DFT results

When V2O3 (R-3c) is measured, the work function is 4.9 eV (photoemission spectroscopy). Within GGA-PBEsol, a (0001)-oriented surface of corundum vanadium(III) oxide (R-3c, no. 167) (7.1 Å slab) (remark: doubtful) is found to have a work function of 3.5 eV.
A neutral O vacancy (site 2 of 3) in Sn3GeO8 (Immm) (24-atom cell, from the pure elements) was studied in MACE-MPA-0 (machine-learned potential), where its formation energy equals 4.1 eV.
Within PET-MAD-S 1.6 (machine-learned potential), C1 Hf4 N3 (R-3m, no. 166) is found to have a formation energy of -1.8 eV per atom.
A sulfur-for-nitrogen substitution (S_N) (next to 3 Mo and 3 Ti) in Mo3 N4 Ti1 (P-6m2, no. 187) (dopant: S, 25%) was studied in r²SCAN, where its lattice constant a equals 2.926 Å, its lattice constant c equals 11.85 Å, its mean distance from the doped site to its 6 nearest neighbours equals 2.432 Å and its change in volume per atom equals 10.54 %.
A gold-for-mercury substitution (Au_Hg) in Hg1 S2 Zn1 (P63mc, no. 186) (on 1 of 8 sublattice sites) was studied in r²SCAN+D3(BJ) (remark: doubtful: the moment doesn't fit the electron count, so bands are partly filled on this k-mesh), where its net spin moment of the cell equals 0.768 μB and its largest spin moment on one atom equals 0.170 μB.
A (010)-oriented surface of C1 N2 Ta3 (Amm2, no. 38) (13.7 Å slab) was studied in WC, where its work function equals 4.3 eV.
Within GGA-PBEsol, a (001)-oriented surface of Ir1 Na4 O4 (I4/m, no. 87) (9.4 Å slab) is found to have a surface energy of 0.5 J/m².
Within rev-vdW-DF2, Hf1 N6 Nb3 Ta2 (Pm, no. 6) is found to have a density of states within about 0.4 eV of the Fermi level of 0.270 states/eV per atom.